Calculated properties

With r²SCAN+rVV10//rev-vdW-DF2, we obtain for Ti-covered C54-TiSi2(111) surface with Si termination (atomic Ti adlayer) (supercell area of 1.36 nm²) (remark: not checked against measurements) a ΔEf per adsorbate at 0.7 nm^-2 vs. Ti(s), mean of -0.38 eV, a ΔEf per adsorbate at 2.9 nm^-2 vs. Ti(s), mean of -0.36 eV and a ΔEf per adsorbate at 17.6 nm^-2 vs. Ti(s), mean of -0.05 eV.
With optB88-vdW//rev-vdW-DF2, we obtain for an adlayer of atomic Si on Ru(10-11) (0.93 nm² cell) an adlayer formation energy per adsorbate at 1.1/nm², with gaseous SiH4 and H2 as reference states of -1.90 eV, an adlayer formation energy per adsorbate at 4.3/nm², with gaseous SiH4 and H2 as reference states of -1.76 eV, an adlayer formation energy per adsorbate at 7.6/nm², with gaseous SiH4 and H2 as reference states of -1.45 eV, an adlayer formation energy per adsorbate at 9.7/nm², with gaseous SiH4 and H2 as reference states of -1.28 eV, an adlayer formation energy per adsorbate at 11.9/nm², with gaseous SiH4 and H2 as reference states of -1.16 eV and an adlayer formation energy per adsorbate at 15.1/nm², with gaseous SiH4 and H2 as reference states of -1.02 eV.
With RPBE//rev-vdW-DF2, we obtain for an adlayer of Cp on Al/Co-terminated CoAl(110) (1.6 nm² cell) (remark: not checked against measurements) an adlayer formation energy per adsorbate at 0.6/nm², with gaseous CH4 and H2 as reference states of 6.35 eV, an adlayer formation energy per adsorbate at 1.3/nm², with gaseous CH4 and H2 as reference states of 6.40 eV, an adlayer formation energy per adsorbate at 1.9/nm², with gaseous CH4 and H2 as reference states of 6.45 eV, an adlayer formation energy per adsorbate at 2.5/nm², with gaseous CH4 and H2 as reference states of 6.49 eV, an adlayer formation energy per adsorbate at 3.1/nm², with gaseous CH4 and H2 as reference states of 6.83 eV and an adlayer formation energy per adsorbate at 4.4/nm², with gaseous CH4 and H2 as reference states of 7.04 eV.
With r²SCAN+rVV10//rev-vdW-DF2, we obtain for adsorbed layer of O atoms on Co/Si-terminated CoSi2(110) (supercell area of 1.21 nm²) (remark: not checked against measurements; the surface itself rearranges; at best metastable in rev-vdW-DF2; the program warned about an electronic state; may be far too high, as forms that rebuild the surface were set aside) an adsorbate formation energy averaged over the layer, 19.8 nm⁻², with the chemical potential set by O2(g) of -3.43 eV.
Calculations on an adlayer of CH3O on Mo(321) (1.11 nm² cell) with RPBE//rev-vdW-DF2 yield an integral formation energy per adsorbate at 11.7 nm⁻² coverage, vs. CH4(g), H2O(g) and H2(g) of 1.12 eV.
Calculations on an adsorption layer of CH on the (10-11) facet of hexagonal MoSi2 with silicon termination (supercell area of 1.07 nm²) with r²SCAN+rVV10//rev-vdW-DF2 (remark: not checked against measurements; at best metastable in rev-vdW-DF2; lies above a mixture of thinner and denser layers in rev-vdW-DF2) yield an adlayer formation energy per adsorbate at 11.2/nm², with gaseous CH4 and H2 as reference states of 1.49 eV.
Calculations on an adlayer of CH2CHCH2 on Ni/Si-terminated NiSi(111) (1.16 nm² cell) with rev-vdW-DF2 (remark: not checked against measurements; the surface itself rearranges) yield an adlayer formation energy per adsorbate at 6.0/nm², with gaseous CH4 and H2 as reference states of 2.70 eV and an adlayer formation energy per adsorbate at 6.9/nm², with gaseous CH4 and H2 as reference states of 2.93 eV.
Calculations on an adlayer of Cp on Sc/Si-terminated ScSi(010) (axes c < a < b) (supercell area of 1.16 nm²) with optB88-vdW//rev-vdW-DF2 (remark: not checked against measurements) yield an adlayer formation energy per adsorbate at 0.9/nm², with gaseous CH4 and H2 as reference states of 3.87 eV, an adlayer formation energy per adsorbate at 1.7/nm², with gaseous CH4 and H2 as reference states of 3.86 eV, an adlayer formation energy per adsorbate at 2.6/nm², with gaseous CH4 and H2 as reference states of 3.95 eV, an adlayer formation energy per adsorbate at 3.4/nm², with gaseous CH4 and H2 as reference states of 4.03 eV, an adlayer formation energy per adsorbate at 4.3/nm², with gaseous CH4 and H2 as reference states of 4.55 eV and an adlayer formation energy per adsorbate at 5.2/nm², with gaseous CH4 and H2 as reference states of 4.86 eV.